DFT results

According to r2SCAN meta-GGA, orthorhombic Tl2GeF4 (Fmm2) has a mean Bader charge (Tl) of 0.85 e, a mean Bader charge (Ge) of 1.47 e and a mean Bader charge (F) of -0.79 e. According to r2SCAN+U, tetragonal CeLiF4 (I41/a) has a volume of 13.4 Å³ per atom. According to r2SCAN meta-GGA, rhombohedral Cu2Ir7La3 (R-3m) has an interband ε2 (0.5 eV) of 72, an interband ε2 (0.75 eV) of 70, an interband ε2 (1 eV) of 59, an interband ε2 (1.25 eV) of 51, an interband ε2 (1.5 eV) of 45 and an interband ε2 (2 eV) of 27. According to r2SCAN shifted to the HSE06 gap, orthorhombic Ni3K2S4 (Fmmm) has a refractive index at long wavelengths of 2.43, an electronic permittivity of 5.89, a refractive index at 589 nm of 2.68, a birefringence at long wavelengths of 0.135, a birefringence at 589 nm of 0.094 and an onset of direct absorption at 1 per μm of 2.53 eV. According to r2SCAN+U+rVV10, monoclinic MnPbSr2Cl8 (P2/m) has a nearest neighbours (Mn–Cl) of 2.56 Å, a nearest neighbours (Pb–Cl) of 2.84 Å and a nearest neighbours (Sr–Cl) of 2.86 Å. According to r2SCAN meta-GGA, MgMnPt6 (P4/mmm) has a width of hyperbolic range of 0.00 eV and a mean interband ε2 from 800 to 2500 nm of 43. According to r2SCAN+rVV10, RbNaPb2I6 (R3) has a field gradient Vzz (Rb) of 1.88 ×10²¹ V/m², a field gradient's asymmetry (Rb) of 0.00, a quadrupole coupling size (Rb) of 6.08 MHz, a highest NQR line (Rb) of 3.04 MHz, a field gradient Vzz (Na) of 0.079 ×10²¹ V/m² and a field gradient's asymmetry (Na) of 0.00. According to r2SCAN meta-GGA, orthorhombic In4CoBa (Pmma) has a mean Bader basin volume (Ba) of 28.7 Å³, a mean Bader basin volume (Co) of 17.1 Å³ and a mean Bader basin volume (In) of 26.5 Å³.